Computed values

[r²SCAN+rVV10] KSb4F13 (space group I4/m): shortest Sb–F bond length = 1.94 Å, dNN(F–F) = 2.69 Å, shortest K–F bond length = 2.70 Å
[DFT-r2SCAN] NiRu2Ir3 (space group C2/m): shortest Ni–Ru bond length = 2.64 Å, dNN(Ir–Ir) = 2.65 Å
[DFT-r2SCAN] SrLa2Au6 (space group P6/mmm): dNN(Au–Au) = 2.75 Å, shortest La–Au bond length = 3.33 Å, shortest Sr–Au bond length = 3.33 Å
[DFT-r2SCAN] Ca2MgNpO6 (space group P21/c): shortest Np–O bond length = 2.06 Å, shortest Mg–O bond length = 2.10 Å, shortest Ca–O bond length = 2.33 Å
[r²SCAN+U] Na3Cd2FeO6 (space group C2/m): shortest Fe–O bond length = 1.90 Å, shortest Cd–O bond length = 2.29 Å, shortest Na–O bond length = 2.31 Å
[r²SCAN+rVV10] Rb2PaOCl5 (space group I4mm): shortest Pa–O bond length = 1.84 Å, shortest Pa–Cl bond length = 2.60 Å, shortest Rb–Cl bond length = 3.53 Å
[r²SCAN+U] Na2BaMnF6 (space group R3): shortest Mn–F bond length = 2.13 Å, shortest Na–F bond length = 2.19 Å, shortest Ba–F bond length = 2.53 Å
[r²SCAN+rVV10] NaBC6H3F5 (space group P2_1): shortest B–H bond length = 1.22 Å, shortest C–F bond length = 1.33 Å, dNN(C–C) = 1.38 Å, shortest Na–H bond length = 2.28 Å